Simulation summary

A15 tungsten
functional: WC
remark: doubtful: the average over energy may be far from the value at the Fermi level itself, and can even change the other way
average DOS within approximately ±0.4 eV of the Fermi level: 0.438 states/eV per atom

ScSe in P63/mmc, neutral Se vacancy, 36-atom cell
functional: DFT-LDA
average DOS within approximately ±0.4 eV of the Fermi level: 0.730 states/eV per atom

Cr₃Cu₂SbS₈ in R3̄m, no. 166, silver dopant on a copper site (AgCu), 1 in 4
functional: r2SCAN meta-GGA
average DOS within approximately ±0.4 eV of the Fermi level: 0.263 states/eV per atom
spin polarisation of the electronic states near the Fermi level: 28.52 %
total magnetic moment per cell: 17.25 Bohr magnetons
maximum site-projected spin moment: 3.011 Bohr magnetons

Pd₂AuSi₄ (palladium gold silicide) in R3̄m, no. 166, neutral palladium-on-silicon antisite defect (PdSi) (6-fold site), 28-atom cell
functional: HSEsol
average DOS within approximately ±0.4 eV of the Fermi level: 0.287 states/eV per atom

ordered Hf₀.₅Zr₀.₅NbN₂ in P1̄, no. 2
functional: DFT (PBEsol)
average DOS within approximately ±0.4 eV of the Fermi level: 0.290 states/eV per atom

Zr₂Mo₂C₃ (zirconium molybdenum carbide) in R3m, no. 160, neutral molybdenum vacancy (VMo) (3-fold site), 28-atom cell
functional: r2SCAN meta-GGA
average DOS within approximately ±0.4 eV of the Fermi level: 0.479 states/eV per atom

intermetallic IrPt₂Ni₃Al₆ in P4mm, no. 99, neutral iridium-on-nickel antisite defect (IrNi) (next to 8 Al), 48-atom cell
functional: r2SCAN meta-GGA
average DOS within approximately ±0.4 eV of the Fermi level: 0.360 states/eV per atom

Zr3Ge in P1
functional: r2SCAN meta-GGA
average DOS within approximately ±0.4 eV of the Fermi level: 0.914 states/eV per atom

A15 Ti3Ir in Pm-3n, Ta substituting for Ti, 1 in 24
functional: r2SCAN meta-GGA
average DOS within approximately ±0.4 eV of the Fermi level: 1.194 states/eV per atom

Rb2TaF2Br4 in C2/m
functional: r2SCAN+SOC
average DOS within approximately ±0.4 eV of the Fermi level: 0.296 states/eV per atom

intermetallic MnRu₅Al₁₀ in I4mm, no. 107
functional: DFT (PBEsol)
average DOS within approximately ±0.4 eV of the Fermi level: 0.368 states/eV per atom
spin polarisation of the electronic states near the Fermi level: -40.88 %
maximum site-projected spin moment: 1.642 Bohr magnetons
mixing enthalpy with respect to P4/mmm Mn₃Al₅ and P4/mmm Ru₃Al₅: 11.73 meV atom⁻¹

Sc₃Si₅ (scandium silicide) in P31m, no. 157, germanium dopant on a silicon site (GeSi) (6-fold site), 1 in 15
functional: r2SCAN+SOC
average DOS within approximately ±0.4 eV of the Fermi level: 0.357 states/eV per atom

half-Heusler PdMgSb, tin dopant on an antimony site (SnSb), 7.69% Sn
functional: BLYP
average DOS within approximately ±0.4 eV of the Fermi level: 0.398 states/eV per atom

Mn₂Rh₃Ge (manganese rhodium germanide) in P3̄m1, no. 164, neutral rhodium-on-germanium antisite defect (RhGe), 36-atom cell
functional: DFT (PBEsol)
average DOS within approximately ±0.4 eV of the Fermi level: 0.665 states/eV per atom
spin polarisation of the electronic states near the Fermi level: 50.59 %
total magnetic moment per cell: 50.22 Bohr magnetons
maximum site-projected spin moment: 3.519 Bohr magnetons

LaAu5 in P6/mmm, Sc substituting for La, 1 in 6
functional: r2SCAN+SOC
average DOS within approximately ±0.4 eV of the Fermi level: 0.489 states/eV per atom

intermetallic U₂Ir₂Sn in P4/mbm, no. 127, indium dopant on a tin site (InSn), 25% In
functional: r2SCAN meta-GGA
average DOS within approximately ±0.4 eV of the Fermi level: 1.271 states/eV per atom
spin polarisation of the electronic states near the Fermi level: 49.29 %
maximum site-projected spin moment: 1.776 Bohr magnetons